Relaxed structures from a DFT study of Nb at the coincidence interface of Rh(111) with β-Si3N4(0001)

They can include metastable forms and reference structures, such as a clean host or a free molecule. Learned potentials proposed many of the starting structures, and made any amorphous part.

A periodic cell (N96NbRh124Si72), relaxed in r2SCAN with the first 67 atoms held:
293
Lattice="13.4368 0 0 -6.7184 11.6366 0 0 0 22.7301" pbc="T T T"
Rh 10.272 2.327 1.402
Rh 6.217 4.758 1.366
Rh -0.51 6.887 1.366
Rh 3.595 9.337 1.402
Rh -5.709 11.634 1.366
Rh -0.433 11.614 1.402
Rh -0.466 2.345 1.535
Rh 4.921 2.306 1.535
Rh 8.904 4.659 1.485
Rh 2.261 6.991 1.535
Rh -1.768 9.264 1.485
Rh 6.298 9.356 1.485
Rh 11.728 0.051 1.618
Rh 7.529 2.377 1.618
Rh 0.896 9.215 1.618
Rh 3.647 0.031 1.661
Rh 8.957 0.002 1.681
Rh 2.267 2.318 1.717
Rh -1.8 4.586 1.661
Rh 0.871 4.637 1.717
Rh 3.578 4.687 1.717
Rh -3.114 6.835 1.651
Rh 4.869 7.025 1.661
Rh 7.474 7.039 1.651
Rh -4.362 9.404 1.651
N 11.208 1.064 20.898
N 2.041 1.397 20.892
N 6.912 1.42 20.898
N 4.489 4.951 20.892
N 0.186 5.294 20.892
N 8.804 5.269 20.897
N -2.246 8.872 20.897
N 6.876 9.138 20.897
N 2.033 9.158 20.898
Si 5.164 1.6 20.961
Si -1.199 2.488 20.961
Si 9.484 3.67 20.998
Si -1.53 5.523 21.014
Si 5.545 6.323 21.014
Si 2.751 7.554 20.961
Si 5.152 9.348 20.998
Si -1.201 10.26 20.998
Si -4.018 11.432 21.014
N -2.229 3.908 21.07
N 4.496 7.736 21.07
N -2.269 11.634 21.07
N 2.239 3.881 22.198
N 8.957 0.002 22.286
Si 10.708 0.246 22.33
Si 7.87 1.396 22.33
Si 1.521 2.25 22.301
N -0.155 2.424 22.279
N 4.697 2.535 22.279
Si 4.01 4.075 22.301
Si 1.185 5.318 22.301
N 2.175 6.682 22.279
N -4.48 7.76 22.282
Si 1.574 10 22.33
N 9.006 2.753 22.417
Si 8.342 6.039 22.371
N 6.59 6.101 22.415
N -1.86 6.539 22.415
Si -2.683 8.087 22.371
Si 7.775 9.152 22.371
N 4.597 10.22 22.417
N -0.169 10.305 22.417
N -4.733 10.638 22.415
Rh 6.284 1.538 3.691
Rh 11.616 1.558 3.686
Rh 8.927 6.191 3.745
Rh -3.102 8.52 3.744
Rh 2.248 8.56 3.692
Rh 0.881 1.537 3.759
Rh 3.628 1.56 3.82
Rh 8.953 1.571 3.792
Rh -0.47 3.844 3.828
Rh 4.946 3.884 3.764
Rh 7.601 3.894 3.804
Rh 10.297 3.864 3.802
Rh -1.783 6.196 3.791
Rh 0.881 6.229 3.76
Rh 3.559 6.25 3.824
Rh 6.25 6.205 3.788
Rh -0.451 8.522 3.806
Rh 4.909 8.552 3.792
Rh 7.607 8.576 3.751
Rh -4.476 10.884 3.786
Rh -1.771 10.873 3.797
Rh 0.882 10.86 3.793
Rh 3.589 10.865 3.793
Rh 6.286 10.87 3.801
Rh 2.239 3.882 3.876
Rh 2.223 0.795 5.947
Rh 7.604 5.427 5.948
Rh -4.482 7.766 5.878
Rh -3.121 10.093 5.934
Rh 4.958 0.797 5.975
Rh 7.622 0.796 5.951
Rh 10.306 0.771 5.954
Rh 12.971 0.787 5.962
Rh 0.874 3.112 6.012
Rh 3.592 3.089 6.013
Rh 6.274 3.093 5.978
Rh 8.961 3.119 5.985
Rh 11.639 3.085 5.99
Rh -0.43 5.445 5.952
Rh 4.923 5.42 5.955
Rh 10.292 5.442 5.967
Rh 2.252 5.455 6.011
Rh -1.789 7.759 5.969
Rh 0.903 7.776 5.98
Rh 3.565 7.784 5.984
Rh 6.27 7.778 5.961
Rh -5.823 10.095 5.974
Rh -0.455 10.095 5.984
Rh 2.22 10.089 5.954
Rh 4.919 10.088 5.958
Rh 0.869 0.019 8.118
Rh 3.562 0.029 8.075
Rh 8.953 0.013 8.132
Rh 10.326 2.321 8.149
Rh 6.279 4.64 8.131
Rh -1.757 4.679 8.098
Rh -3.184 7.016 8.139
Rh -0.433 7.005 8.133
Rh 4.92 6.96 8.097
Rh 7.643 7 8.097
Rh -4.473 9.282 8.117
Rh 6.266 0.053 8.154
Rh 2.227 2.327 8.167
Rh 7.643 2.383 8.195
Rh 0.9 4.675 8.162
Rh 3.591 4.653 8.161
Rh 8.989 4.677 8.178
Rh -1.82 9.342 8.172
Rh 0.84 9.329 8.186
Rh 3.555 9.303 8.152
Rh 6.293 9.265 8.228
Rh 4.932 11.603 8.15
Rh -0.43 2.333 8.269
Rh 4.919 2.352 8.276
Rh 2.229 6.979 8.268
Rh 6.314 6.232 10.181
Rh -1.825 6.279 10.189
Rh -4.535 10.832 10.166
Rh 8.995 1.582 10.329
Rh 10.486 3.84 10.293
Rh 2.243 3.887 10.294
Rh 4.8 8.424 10.298
Rh 3.559 10.842 10.306
Rh 6.223 10.828 10.345
Rh 0.863 10.919 10.317
Rh -1.857 11.026 10.29
Rh 11.621 1.444 10.356
Rh 6.39 1.635 10.37
Rh -0.476 8.593 10.427
Rh 2.105 8.633 10.368
Rh 0.928 1.472 10.518
Rh 3.558 1.72 10.526
Rh -0.288 3.841 10.518
Rh 4.97 3.947 10.514
Rh 7.682 3.939 10.461
Rh 3.476 6.109 10.511
Rh 0.812 6.226 10.511
Rh 8.978 6.234 10.481
Rh -3.163 8.566 10.473
Nb 7.651 8.525 10.554
N 2.079 1.345 12.286
Si 9.314 3.672 12.324
N 4.494 4.995 12.28
N 0.146 5.264 12.273
N 8.631 5.257 12.288
Si -1.578 5.547 12.313
Si 5.597 6.352 12.322
N -2.203 8.709 12.307
Si 5.3 9.477 12.327
Si -1.152 10.068 12.325
Si -4.042 11.336 12.322
N 11.234 1.203 12.39
N 6.763 1.342 12.392
Si 5.071 1.53 12.377
Si -1.186 2.567 12.369
N 11.082 3.938 12.382
Si 2.825 7.495 12.368
N 4.588 7.827 12.394
N 2.132 9.045 12.391
N 6.988 9.11 12.392
N -2.256 11.475 12.383
N 2.24 3.866 13.584
N 2.24 11.623 13.615
Si 10.702 0.23 13.674
Si 7.875 1.371 13.677
Si 1.561 2.264 13.679
Si 3.966 4.081 13.676
Si 1.194 5.256 13.676
Si 8.229 6.133 13.724
N 8.97 7.716 13.705
Si -2.734 7.903 13.729
Si 1.571 9.997 13.675
N -0.18 10.138 13.75
N -0.171 2.497 13.772
N 4.631 2.463 13.772
N 8.875 2.816 13.754
N -2.024 6.332 13.787
N 6.513 6.322 13.792
N 2.257 6.642 13.77
Si 7.955 9.128 13.794
N 4.755 10.287 13.751
N -4.5 10.554 13.801
N 11.197 1.032 15.168
N 2.007 1.406 15.155
N 6.932 1.407 15.17
Si 5.19 1.603 15.188
Si -1.199 2.441 15.186
Si 9.435 3.667 15.18
N 11.191 3.855 15.157
N 4.482 4.899 15.152
N 0.225 5.296 15.151
N 8.722 5.274 15.173
Si -1.526 5.461 15.197
Si 5.505 6.331 15.199
Si 2.723 7.56 15.184
N 4.472 7.758 15.157
N -2.23 8.774 15.172
N 2.02 9.166 15.167
N 6.94 9.167 15.211
Si 5.192 9.371 15.184
Si -1.193 10.196 15.176
Si -3.984 11.441 15.202
N -2.233 11.625 15.157
Si 10.702 0.186 16.599
Si 7.916 1.406 16.601
Si 1.53 2.26 16.597
N -0.221 2.433 16.623
N 4.713 2.459 16.623
N 8.942 2.837 16.63
N 2.239 3.87 16.581
Si 3.987 4.062 16.596
Si 1.2 5.29 16.596
Si 8.247 6.137 16.612
N -2.004 6.33 16.634
N 6.493 6.313 16.637
N 2.224 6.72 16.622
N 8.959 7.747 16.62
Si -2.728 7.937 16.615
Si 7.921 9.167 16.64
Si 1.532 10.021 16.597
N -0.221 10.191 16.625
N 4.713 10.219 16.629
N -4.489 10.6 16.646
N 2.238 11.628 16.592
N 11.211 1.022 18.045
N 2.002 1.405 18.044
N 6.941 1.434 18.048
N 4.496 4.904 18.04
N 0.219 5.315 18.041
N 2 9.167 18.046
Si 5.188 1.604 18.065
Si -1.202 2.455 18.063
Si 9.45 3.68 18.076
N 11.196 3.875 18.088
N 8.722 5.282 18.054
Si -1.533 5.486 18.088
Si 5.522 6.334 18.088
Si 2.73 7.564 18.062
N 4.48 7.753 18.088
N -2.221 8.783 18.053
N 6.934 9.192 18.069
Si 5.183 9.362 18.079
Si -1.199 10.216 18.074
Si -3.989 11.439 18.092
N -2.24 11.631 18.089
Si 10.705 0.182 19.482
Si 7.925 1.421 19.482
Si 1.523 2.267 19.477
N -0.226 2.45 19.494
N 4.707 2.458 19.494
N 8.962 2.84 19.527
N 2.239 3.878 19.491
Si 3.992 4.064 19.477
Si 1.201 5.303 19.477
Si 8.257 6.143 19.494
N 6.508 6.316 19.534
N -2.008 6.355 19.532
N 2.234 6.726 19.495
N -4.478 7.756 19.518
Si -2.731 7.957 19.495
Si 7.912 9.169 19.503
Si 1.523 10.029 19.48
N -0.225 10.218 19.524
N 4.695 10.211 19.526
N -4.5 10.597 19.538
N 2.238 11.635 19.508

A periodic cell (N96NbRh124Si72), relaxed in r2SCAN with the first 67 atoms held:
293
Lattice="13.4368 0 0 -6.7184 11.6366 0 0 0 22.7301" pbc="T T T"
Rh 10.272 2.327 1.402
Rh 6.217 4.758 1.366
Rh -0.51 6.887 1.366
Rh 3.595 9.337 1.402
Rh -5.709 11.634 1.366
Rh -0.433 11.614 1.402
Rh -0.466 2.345 1.535
Rh 4.921 2.306 1.535
Rh 8.904 4.659 1.485
Rh 2.261 6.991 1.535
Rh -1.768 9.264 1.485
Rh 6.298 9.356 1.485
Rh 11.728 0.051 1.618
Rh 7.529 2.377 1.618
Rh 0.896 9.215 1.618
Rh 3.647 0.031 1.661
Rh 8.957 0.002 1.681
Rh 2.267 2.318 1.717
Rh -1.8 4.586 1.661
Rh 0.871 4.637 1.717
Rh 3.578 4.687 1.717
Rh -3.114 6.835 1.651
Rh 4.869 7.025 1.661
Rh 7.474 7.039 1.651
Rh -4.362 9.404 1.651
N 11.208 1.064 20.898
N 2.041 1.397 20.892
N 6.912 1.42 20.898
N 4.489 4.951 20.892
N 0.186 5.294 20.892
N 8.804 5.269 20.897
N -2.246 8.872 20.897
N 6.876 9.138 20.897
N 2.033 9.158 20.898
Si 5.164 1.6 20.961
Si -1.199 2.488 20.961
Si 9.484 3.67 20.998
Si -1.53 5.523 21.014
Si 5.545 6.323 21.014
Si 2.751 7.554 20.961
Si 5.152 9.348 20.998
Si -1.201 10.26 20.998
Si -4.018 11.432 21.014
N -2.229 3.908 21.07
N 4.496 7.736 21.07
N -2.269 11.634 21.07
N 2.239 3.881 22.198
N 8.957 0.002 22.286
Si 10.708 0.246 22.33
Si 7.87 1.396 22.33
Si 1.521 2.25 22.301
N -0.155 2.424 22.279
N 4.697 2.535 22.279
Si 4.01 4.075 22.301
Si 1.185 5.318 22.301
N 2.175 6.682 22.279
N -4.48 7.76 22.282
Si 1.574 10 22.33
N 9.006 2.753 22.417
Si 8.342 6.039 22.371
N 6.59 6.101 22.415
N -1.86 6.539 22.415
Si -2.683 8.087 22.371
Si 7.775 9.152 22.371
N 4.597 10.22 22.417
N -0.169 10.305 22.417
N -4.733 10.638 22.415
Rh 6.28 1.525 3.69
Rh 11.61 1.541 3.69
Rh 8.919 6.176 3.742
Rh -3.113 8.514 3.741
Rh 2.241 8.549 3.691
Rh 7.598 8.565 3.748
Rh 0.873 1.515 3.755
Rh 3.622 1.545 3.825
Rh 8.945 1.554 3.799
Rh -0.48 3.832 3.819
Rh 4.941 3.872 3.763
Rh 7.595 3.882 3.803
Rh 10.289 3.85 3.797
Rh -1.785 6.184 3.789
Rh 0.876 6.218 3.769
Rh 3.552 6.238 3.819
Rh 6.245 6.196 3.79
Rh -0.455 8.512 3.805
Rh 4.899 8.543 3.795
Rh 0.876 10.845 3.795
Rh 3.581 10.848 3.804
Rh -4.482 10.869 3.789
Rh -1.778 10.861 3.804
Rh 6.271 10.852 3.805
Rh 2.234 3.873 3.871
Rh 2.211 0.776 5.945
Rh -1.816 7.746 5.938
Rh 8.938 7.751 5.868
Rh 10.293 0.748 5.957
Rh 4.939 0.775 5.989
Rh 7.607 0.773 5.959
Rh 12.957 0.765 5.986
Rh 0.862 3.076 5.971
Rh 3.577 3.074 6.01
Rh 6.262 3.077 5.975
Rh 8.952 3.102 5.983
Rh 11.627 3.062 5.978
Rh -0.44 5.423 5.956
Rh 2.234 5.431 6.014
Rh 4.908 5.401 5.953
Rh 7.592 5.418 5.96
Rh 10.283 5.421 5.958
Rh 0.882 7.752 5.991
Rh 3.555 7.766 5.966
Rh 6.26 7.756 5.954
Rh -3.148 10.069 5.961
Rh -0.473 10.068 5.997
Rh 2.207 10.064 5.96
Rh 4.92 10.065 5.992
Rh 7.603 10.086 5.966
Rh 3.533 0.012 8.092
Rh 2.206 2.312 8.147
Rh 10.31 2.277 8.15
Rh -1.778 4.645 8.091
Rh 6.258 4.614 8.129
Rh 4.911 6.931 8.094
Rh -3.191 6.999 8.104
Rh 7.641 6.994 8.118
Rh -4.494 9.253 8.134
Rh -5.859 11.631 8.133
Rh 2.223 11.6 8.145
Rh 6.257 0.017 8.159
Rh -0.455 2.284 8.222
Rh 7.628 2.342 8.17
Rh 3.572 4.638 8.172
Rh 0.885 4.678 8.202
Rh 8.978 4.655 8.175
Rh -0.446 6.975 8.161
Rh 2.236 6.962 8.243
Rh -1.842 9.315 8.176
Rh 0.823 9.291 8.211
Rh 3.537 9.263 8.157
Rh 6.251 9.25 8.181
Rh 4.926 11.552 8.2
Rh 4.903 2.331 8.268
Rh -1.895 6.21 10.179
Rh 6.348 6.178 10.177
Rh -4.53 10.8 10.187
Rh 8.971 1.511 10.306
Rh 2.223 3.818 10.281
Rh 10.422 3.798 10.294
Rh 4.792 8.364 10.297
Rh 0.816 10.85 10.35
Rh -1.876 11.023 10.29
Rh 11.591 1.357 10.366
Rh 6.381 1.602 10.358
Rh -0.381 3.753 10.362
Rh 7.663 3.873 10.402
Rh -3.183 8.546 10.449
Rh 2.056 8.547 10.408
Rh 3.545 10.778 10.351
Rh 0.91 1.462 10.535
Rh 3.541 1.678 10.512
Rh 4.954 3.953 10.499
Nb 0.743 6.176 10.485
Rh 8.939 6.192 10.474
Rh -0.576 8.511 10.503
Rh 7.581 8.486 10.466
Rh 6.249 10.759 10.453
Rh 3.357 6.083 10.579
N 2.09 1.381 12.284
Si 9.342 3.729 12.337
N 4.49 5.022 12.275
N 8.698 5.313 12.323
N 0.2 5.413 12.341
Si -1.539 5.56 12.316
Si 5.636 6.348 12.315
N -2.101 8.716 12.254
N 6.991 9.289 12.282
Si 5.279 9.499 12.326
Si -1.09 10.129 12.324
Si -4.009 11.383 12.313
N 11.268 1.205 12.395
N 6.783 1.385 12.391
Si 5.091 1.572 12.367
Si -1.151 2.561 12.35
N 11.132 3.943 12.368
Si 2.895 7.542 12.422
N 4.646 7.835 12.395
N 2.227 9.112 12.405
N -2.225 11.507 12.384
N 8.977 0.025 13.626
N 2.252 3.906 13.602
Si 10.718 0.254 13.682
Si 7.895 1.409 13.675
Si 1.579 2.301 13.683
Si 3.98 4.11 13.678
Si 1.226 5.313 13.725
Si 8.27 6.195 13.727
N -4.445 7.788 13.66
Si -2.701 7.938 13.694
Si 7.966 9.2 13.709
Si 1.607 10.033 13.693
N -0.152 2.528 13.767
N 4.643 2.491 13.767
N 8.9 2.851 13.751
N -2.019 6.354 13.781
N 6.544 6.353 13.789
N 2.299 6.691 13.808
N -0.143 10.166 13.762
N 4.753 10.304 13.758
N -4.463 10.598 13.783
N 4.509 0.014 15.154
N 11.217 1.058 15.171
N 2.027 1.435 15.154
N 6.95 1.441 15.166
Si 5.208 1.63 15.183
Si -1.183 2.471 15.182
Si 9.452 3.703 15.179
N -2.228 3.885 15.155
N 4.506 4.924 15.153
N 0.24 5.334 15.175
N 8.748 5.316 15.175
Si -1.514 5.493 15.197
Si 5.53 6.357 15.197
Si 2.754 7.597 15.218
N 4.501 7.786 15.17
N -2.207 8.798 15.153
N 2.047 9.198 15.185
N 6.965 9.204 15.159
Si 5.217 9.398 15.179
Si -1.172 10.221 15.178
Si -3.961 11.47 15.195
N 8.971 0.017 16.597
Si 10.718 0.207 16.599
Si 7.93 1.432 16.599
Si 1.543 2.283 16.598
N -0.208 2.457 16.622
N 4.724 2.479 16.62
N 8.953 2.865 16.625
N 2.253 3.894 16.587
Si 4.003 4.083 16.595
Si 1.214 5.314 16.614
Si 8.263 6.162 16.616
N 6.509 6.334 16.641
N -1.994 6.355 16.635
N 2.242 6.742 16.639
N -4.465 7.771 16.604
Si -2.717 7.961 16.6
Si 7.934 9.19 16.606
Si 1.546 10.047 16.61
N -0.208 10.211 16.631
N 4.733 10.242 16.626
N -4.475 10.622 16.632
N 11.22 1.037 18.048
N 2.009 1.418 18.043
N 6.949 1.45 18.044
N 4.508 4.917 18.043
N 0.225 5.331 18.049
N -2.216 8.798 18.048
N 6.947 9.205 18.046
N 4.485 0.008 18.087
Si 5.196 1.617 18.061
Si -1.193 2.471 18.062
Si 9.459 3.697 18.076
N -2.232 3.891 18.087
N 8.732 5.299 18.056
Si -1.527 5.503 18.087
Si 5.532 6.349 18.089
Si 2.742 7.581 18.076
N 4.491 7.768 18.093
N 2.011 9.184 18.054
Si 5.196 9.378 18.074
Si -1.193 10.229 18.075
Si -3.983 11.451 18.087
N 8.961 0.007 19.511
Si 10.71 0.189 19.48
Si 7.928 1.429 19.481
Si 1.527 2.273 19.478
N -0.221 2.458 19.496
N 4.712 2.463 19.494
N 8.965 2.848 19.523
N 2.243 3.885 19.492
Si 3.997 4.07 19.475
Si 1.205 5.309 19.482
Si 8.262 6.151 19.497
N 6.513 6.323 19.537
N -2.005 6.363 19.533
N 2.239 6.731 19.498
N -4.476 7.764 19.514
Si -2.729 7.965 19.49
Si 7.913 9.176 19.493
Si 1.526 10.039 19.486
N -0.222 10.225 19.527
N 4.704 10.218 19.524
N -4.499 10.604 19.531

A periodic cell (N96NbRh124Si72), relaxed in r2SCAN with the first 67 atoms held:
293
Lattice="13.4368 0 0 -6.7184 11.6366 0 0 0 22.7301" pbc="T T T"
Rh 10.272 2.327 1.402
Rh 6.217 4.758 1.366
Rh -0.51 6.887 1.366
Rh 3.595 9.337 1.402
Rh -5.709 11.634 1.366
Rh -0.433 11.614 1.402
Rh -0.466 2.345 1.535
Rh 4.921 2.306 1.535
Rh 8.904 4.659 1.485
Rh 2.261 6.991 1.535
Rh -1.768 9.264 1.485
Rh 6.298 9.356 1.485
Rh 11.728 0.051 1.618
Rh 7.529 2.377 1.618
Rh 0.896 9.215 1.618
Rh 3.647 0.031 1.661
Rh 8.957 0.002 1.681
Rh 2.267 2.318 1.717
Rh -1.8 4.586 1.661
Rh 0.871 4.637 1.717
Rh 3.578 4.687 1.717
Rh -3.114 6.835 1.651
Rh 4.869 7.025 1.661
Rh 7.474 7.039 1.651
Rh -4.362 9.404 1.651
N 11.208 1.064 20.898
N 2.041 1.397 20.892
N 6.912 1.42 20.898
N 4.489 4.951 20.892
N 0.186 5.294 20.892
N 8.804 5.269 20.897
N -2.246 8.872 20.897
N 6.876 9.138 20.897
N 2.033 9.158 20.898
Si 5.164 1.6 20.961
Si -1.199 2.488 20.961
Si 9.484 3.67 20.998
Si -1.53 5.523 21.014
Si 5.545 6.323 21.014
Si 2.751 7.554 20.961
Si 5.152 9.348 20.998
Si -1.201 10.26 20.998
Si -4.018 11.432 21.014
N -2.229 3.908 21.07
N 4.496 7.736 21.07
N -2.269 11.634 21.07
N 2.239 3.881 22.198
N 8.957 0.002 22.286
Si 10.708 0.246 22.33
Si 7.87 1.396 22.33
Si 1.521 2.25 22.301
N -0.155 2.424 22.279
N 4.697 2.535 22.279
Si 4.01 4.075 22.301
Si 1.185 5.318 22.301
N 2.175 6.682 22.279
N -4.48 7.76 22.282
Si 1.574 10 22.33
N 9.006 2.753 22.417
Si 8.342 6.039 22.371
N 6.59 6.101 22.415
N -1.86 6.539 22.415
Si -2.683 8.087 22.371
Si 7.775 9.152 22.371
N 4.597 10.22 22.417
N -0.169 10.305 22.417
N -4.733 10.638 22.415
Rh 6.286 1.533 3.694
Rh 11.618 1.554 3.69
Rh -3.098 8.521 3.749
Rh 2.249 8.559 3.694
Rh 0.878 1.539 3.763
Rh 3.629 1.552 3.827
Rh 8.96 1.567 3.793
Rh -0.47 3.841 3.828
Rh 4.95 3.88 3.765
Rh 7.604 3.889 3.809
Rh 10.297 3.859 3.804
Rh -1.778 6.184 3.773
Rh 0.882 6.229 3.762
Rh 3.56 6.246 3.826
Rh 6.254 6.204 3.794
Rh 8.929 6.187 3.751
Rh -0.451 8.524 3.814
Rh 4.91 8.551 3.796
Rh 7.612 8.574 3.75
Rh -4.494 10.895 3.766
Rh -1.771 10.869 3.804
Rh 0.894 10.862 3.781
Rh 3.594 10.86 3.803
Rh 6.28 10.867 3.808
Rh 2.24 3.877 3.876
Rh -4.476 7.762 5.884
Rh 2.226 0.787 5.952
Rh 4.953 0.781 5.993
Rh 7.622 0.79 5.954
Rh 10.303 0.764 5.958
Rh 12.975 0.779 5.977
Rh 0.872 3.103 6.008
Rh 3.592 3.081 6.016
Rh 6.276 3.085 5.987
Rh 8.965 3.111 5.989
Rh 11.64 3.079 5.99
Rh -0.43 5.439 5.953
Rh 2.252 5.448 6.011
Rh 4.923 5.409 5.954
Rh 7.605 5.429 5.966
Rh 10.296 5.433 5.963
Rh -1.789 7.766 5.987
Rh 0.901 7.77 5.984
Rh 3.562 7.777 5.987
Rh 6.275 7.767 5.962
Rh -5.816 10.096 5.968
Rh -3.131 10.08 5.957
Rh -0.465 10.084 5.997
Rh 2.219 10.084 5.962
Rh 4.93 10.079 5.983
Rh 0.879 0.011 8.131
Rh 3.557 0.024 8.098
Rh 8.954 0.001 8.135
Rh 6.27 4.629 8.141
Rh -1.752 4.667 8.099
Rh 4.918 6.943 8.095
Rh -3.184 6.991 8.126
Rh -0.423 6.991 8.135
Rh 7.649 7.009 8.129
Rh -4.485 9.268 8.123
Rh 6.263 0.027 8.166
Rh 2.214 2.347 8.17
Rh 10.339 2.308 8.156
Rh 7.66 2.389 8.205
Rh 0.914 4.643 8.164
Rh 3.593 4.646 8.162
Rh 8.979 4.651 8.184
Rh 0.845 9.316 8.187
Rh 3.574 9.289 8.155
Rh 6.24 9.271 8.18
Rh 4.946 11.593 8.184
Rh -0.434 2.319 8.27
Rh 4.921 2.342 8.275
Rh 2.227 6.969 8.272
Nb -1.823 9.305 8.293
Rh 6.332 6.205 10.182
Rh -1.825 6.272 10.191
Rh -4.514 10.808 10.187
Rh 9.008 1.562 10.326
Rh 10.474 3.849 10.295
Rh 2.241 3.887 10.303
Rh 4.813 8.408 10.301
Rh 3.569 10.82 10.321
Rh 0.875 10.908 10.332
Rh -1.823 11.081 10.316
Rh 11.64 1.412 10.363
Rh 6.408 1.64 10.373
Rh 8.983 6.214 10.45
Rh 2.128 8.611 10.36
Rh 6.266 10.788 10.43
Rh 0.93 1.468 10.515
Rh 3.542 1.71 10.523
Rh -0.296 3.832 10.515
Rh 7.687 3.932 10.491
Rh 4.978 3.951 10.509
Rh 3.468 6.104 10.517
Rh 0.815 6.212 10.509
Rh 7.584 8.504 10.466
Rh -3.158 8.56 10.503
Rh -0.504 8.59 10.472
N 2.077 1.362 12.281
Si 9.314 3.683 12.331
N 4.49 4.995 12.279
N 0.143 5.271 12.279
N 8.623 5.265 12.278
Si -1.58 5.556 12.317
Si 5.595 6.347 12.315
N -2.174 8.732 12.31
N 6.972 9.261 12.295
Si 5.265 9.483 12.328
Si -1.139 10.105 12.345
Si -4.023 11.364 12.323
N 11.234 1.212 12.39
N 6.765 1.368 12.398
Si 5.074 1.556 12.378
Si -1.189 2.578 12.368
N 11.078 3.948 12.384
Si 2.822 7.498 12.37
N 4.592 7.825 12.386
N 2.133 9.052 12.391
N -2.248 11.5 12.423
N 2.237 3.877 13.588
N 2.239 11.635 13.615
Si 10.698 0.243 13.676
Si 7.874 1.383 13.68
Si 1.558 2.276 13.68
Si 3.963 4.09 13.68
Si 1.19 5.265 13.679
Si 8.228 6.16 13.708
N 8.957 7.749 13.663
Si -2.742 7.924 13.722
Si 7.941 9.172 13.717
Si 1.578 10.006 13.68
N -0.174 2.507 13.772
N 4.629 2.476 13.777
N 8.878 2.825 13.758
N -2.036 6.347 13.786
N 6.511 6.343 13.782
N 2.256 6.65 13.773
N -0.17 10.155 13.765
N 4.732 10.292 13.753
N -4.488 10.574 13.791
N 11.197 1.042 15.168
N 2.007 1.416 15.153
N 6.932 1.418 15.172
Si 5.19 1.613 15.191
Si -1.201 2.453 15.186
Si 9.433 3.683 15.178
N 11.19 3.868 15.157
N 4.483 4.91 15.152
N 0.221 5.308 15.152
N 8.722 5.293 15.16
Si -1.531 5.475 15.196
Si 5.505 6.343 15.194
Si 2.723 7.568 15.187
N 4.471 7.767 15.155
N -2.233 8.787 15.169
N 2.022 9.174 15.171
N 6.94 9.184 15.166
Si 5.191 9.38 15.177
Si -1.192 10.207 15.184
Si -3.982 11.45 15.199
N -2.231 11.635 15.168
N 8.957 0 16.592
Si 10.703 0.192 16.599
Si 7.917 1.415 16.601
Si 1.529 2.268 16.596
N -0.222 2.442 16.622
N 4.712 2.468 16.625
N 8.94 2.849 16.628
N 2.238 3.878 16.58
Si 3.987 4.071 16.596
Si 1.197 5.298 16.596
Si 8.246 6.147 16.605
N -2.007 6.34 16.635
N 6.493 6.322 16.633
N 2.224 6.727 16.623
N 8.956 7.756 16.605
Si -2.732 7.947 16.611
Si 7.917 9.175 16.61
Si 1.532 10.028 16.6
N -0.221 10.196 16.631
N 4.715 10.226 16.625
N -4.493 10.607 16.638
N 11.211 1.026 18.046
N 2 1.409 18.041
N 6.941 1.439 18.048
N 4.496 4.909 18.041
N 0.218 5.321 18.041
N 8.721 5.289 18.049
N 2.001 9.172 18.047
Si 5.187 1.609 18.065
Si -1.203 2.46 18.063
Si 9.449 3.687 18.074
N -2.241 3.881 18.088
Si -1.534 5.492 18.087
Si 5.522 6.339 18.086
Si 2.73 7.568 18.063
N 4.48 7.757 18.086
N -2.225 8.789 18.052
N 6.936 9.195 18.052
Si 5.184 9.367 18.074
Si -1.201 10.22 18.077
Si -3.992 11.442 18.088
N -2.243 11.635 18.09
N 8.957 0.001 19.509
Si 10.706 0.184 19.481
Si 7.925 1.424 19.481
Si 1.523 2.269 19.476
N -0.226 2.452 19.494
N 4.707 2.46 19.495
N 8.961 2.844 19.525
N 2.238 3.88 19.49
Si 3.992 4.067 19.477
Si 1.2 5.305 19.477
Si 8.257 6.145 19.492
N 6.508 6.318 19.533
N -2.009 6.358 19.533
N 2.234 6.728 19.495
N -4.48 7.759 19.514
Si -2.733 7.959 19.494
Si 7.909 9.171 19.494
Si 1.523 10.032 19.481
N -0.225 10.22 19.526
N 4.698 10.213 19.524
N -4.504 10.6 19.535
